## unsupported (001) nanosheet comprising 2 cationic layers of orthorhombic Pbcn-Hf$_{0.5}$Zr$_{0.5}$O$_{2}$, 5.0 x 5.7 x 5.2 Å reference cell for hkl, interleaved Hf and Zr planes, uncovered surfaces
r2SCAN+rVV10 results
remark: not checked against measurements; the film left that phase as it relaxed, and what it became depends on the search; rough
triplet energy relative to the singlet: 4.9 eV

## free-standing HfO$_{2}$ slab (parent phase: monoclinic P21/c, orientation: (010), cation layers: 6), 1 O adsorbed as peroxide per 26 Å² cell on each surface
r2SCAN+rVV10 results
remark: not checked against measurements; rough
triplet energy relative to the singlet: 4.7 eV